DFT results

1. BaFeRhP2 (I-4m2, #119): DFT-r2SCAN DOS within ~0.4 eV of EF 0.434 states/eV per atom
2. Ta3Ti2V2C7 (R-3m, #166): DFT-r2SCAN DOS within ~0.4 eV of EF 0.342 states/eV per atom
3. CaPd4Sn2 (I4/mcm, #140), Cd on the Pd site (CdPd), 1/16 substitution: DFT-PBEsol DOS within ~0.4 eV of EF 0.413 states/eV per atom
4. Be15FeCu16 (Fm-3m): DFT-PBEsol DOS within ~0.4 eV of EF 0.324 states/eV per atom, spin polarisation near the Fermi level -20.66 %, maximum atom-resolved spin moment 1.750 μB
5. CuZnAs (F-43m, #216), Cd on the Zn site (CdZn), 1/8 substitution: DFT-HSE06 DOS within ~0.4 eV of EF 0.184 states/eV per atom
6. Ti3Nb2Ru6Al (Pmm2, #25): DFT-HSE06 (remark: doubtful: the average over energy may be far from the value at the Fermi level itself, and can even change the other way) DOS within ~0.4 eV of EF 0.252 states/eV per atom
7. Fe2Co3Ni3B4 (Amm2, #38): DFT-r2SCAN DOS within ~0.4 eV of EF 0.621 states/eV per atom, spin polarisation near the Fermi level -52.42 %, maximum atom-resolved spin moment 2.582 μB
8. NbVRu2 (P4/mmm, #123), neutral Nb-site vacancy (v(Nb)), supercell size: 32 atoms: TM DOS within ~0.4 eV of EF 0.943 states/eV per atom